Calculated properties

amorphous SiO2 with 4.1 OH/nm², reaction O-H* + MoCl5 → O-MoCl4* + HCl at a full inhibitor layer of pivalic acid (bound by tBuCOOH + OH* → C5H9O2* + H2O; 2.8 per nm²), less one molecule per cell,, 1.45 nm² supercell; rev-vdW-DF2//r2SCAN+rVV10 (remark: not checked against measurements; one patch of a glass that a learned potential made; the slab has a lower form); transition-state energy (relative to the separated reactants): 0.18 eV; activation barrier (from the adsorbed state): 1.05 eV; shift of the transition-state energy by the inhibitor (inhibited less uninhibited surface, each at its best site): 0.49 eV; reaction energy (from the separated reactants to the adsorbed products): -0.20 eV; reaction energy (from the separated reactants to the separated products): 0.07 eV